Calculated properties

Crystal  Space group  Functional  me* [m_e]
Bi2MgRuO6  P21/c  r²SCAN  6.40
TlScSb2O8  Cmmm  r²SCAN  0.30
C6H13N3O11P2Zn2  P-1  r2SCAN+rVV10  48.00
YI2Cl  C2/m  r2SCAN+rVV10  1.50
Ba8Ni6N7  C2/c  r²SCAN  3.80
RbOsO4F  C2/m  r²SCAN  29.00
KMnFe2Br8  P1  r2SCAN+U+rVV10  6.30
Mg2ZnMoN4  I-42m  r²SCAN  0.56
Al2CTe  I-42d  r²SCAN  0.31
BaLaGaS4  P21/m  r2SCAN+rVV10  0.69
NaBaYCl6  P-31c  r2SCAN+rVV10  3.90
C28H34N8O4Se2  P-1  r2SCAN+rVV10  12.00
LuInBr6  C2  r2SCAN+rVV10  0.90
K2TeI2Cl4  I4/m  r2SCAN+rVV10  0.76
SrAl2O4  P6122  r²SCAN  0.45
Li4BiRhO6  C2  r²SCAN  1.10
K3PtF7  P4/mbm  r²SCAN  6.30
tetrafluorophosphorane  P21/c  r2SCAN+rVV10  2.90
La2TiPdAs2O2  P-4m2  r²SCAN  3.70
KPbCr2F9  Pnma  r2SCAN+U  4.40
Zn3Al2SeS5  R3  r²SCAN  0.24
KGdMgS3  P21/m  r2SCAN+rVV10  2.40
Fr2SCl6  Fm-3m  r2SCAN+rVV10  0.73
Rb2VI2Cl4  I4/mmm  r2SCAN+U+rVV10  2.70
Ti8O15  P1  r2SCAN+U  5.20
C24H32Cl2N8O2Pt  P-1  r2SCAN+rVV10  3.80
NaBiF4  P4/mmm  r²SCAN  0.52
Ca3Be2(HPO4)2(PO4)2·4H2O  P21/c  r²SCAN  0.52
C13H20Br2O5  P1  r2SCAN+rVV10  5.50
RbNaPH  P3m1  r2SCAN+rVV10  0.32
C17H11IN6  Cc  r2SCAN+rVV10  9.80
WO2(SeO3)  Cc  r²SCAN  2.80